| Formula | Symmetry | Functional | Remark | Heat of formation [eV/atom] |
|---|---|---|---|---|
| rhombohedral Ni4Ga3Ge | R3 | DFT-PBEsol | - | -0.43 |
| monoclinic Zr7Mn2 | C2/m | DFT (r2SCAN) | - | 0.06 |
| rhombohedral GaCoF6 | R-3 | DFT (LDA) | doubtful: it includes the strain energy of another functional's geometry | -2.37 |
| tetragonal Zr4NbGa3 | I4/mmm | MS1 | doubtful: it includes the strain energy of another functional's geometry | -0.49 |
| Mn3Fe2Pt | P3m1 | DFT (LDA) | not the ground state; doubtful: it includes the strain energy of another functional's geometry | 0.63 |
| tetragonal NbRu2Cu | P4/mmm | DFT (LDA) | doubtful: it includes the strain energy of another functional's geometry | -0.06 |
| C10H8N3O6V | C2 | DFT (LDA) | doubtful: it includes the strain energy of another functional's geometry | -0.70 |
| orthorhombic C8O4Te2 | Pnnm | r2SCAN+D4 | - | 0.01 |